Calculated properties

Sb substituting for P in FePdP in P4/nmm (1 in 8) was studied in PBEsol+DMFT, where its maximum dynamically screened moment of a d shell in the paramagnetic state equals 0.573 μ_B and its maximum instantaneous local moment of a d shell equals 1.745 μ_B.